Computed values

formula	system	functional	Wiberg bond index of the Nb–O bond to the leaving group
second intermediate (Int2) for HF2⁻ attack on NbO(OH)2-ONbO(OH)2 (a cluster representing Nb2O5) leading to Nb–O bond rupture in water	3 further explicit waters, etchant at 1 mol/L, a path on which the metal first binds the new group; at this point: with the bond whole and a new group other than water on the metal	ωB97M-V/SMD//B3LYP-D4	0.88